clean (-111) facet of m-HfO2, band of the Hf-Cl stretch of Cl bonded to Hf (one mode per cell) at the reacting site after the step HfCl3* → HfCl2* + Cl* (earlier: HfCl4 dissociates at its bond to Cl), 1.3 nm² cell by r2SCAN+rVV10 (remark: the product may have lower forms; less sure, as it couples to atoms that were held) => band composition (share of the assigned motion) 72 %